r2SCAN+rVV10 predicts that AgGeSr (P63/mmc, No. 194) has a V/N of 25.2 Å3/atom.

r2SCAN+rVV10 predicts that Br2Ge5In4Se4 (R-3m, No. 166) has a V/N of 27.7 Å3/atom.

r2SCAN+D3 gives SrCu2CdCl6 (P312) a V/N of 24.7 Å3/atom.

r2SCAN predicts that CCr2Si2Y (P4/mmm, No. 123) has a V/N of 13.9 Å3/atom.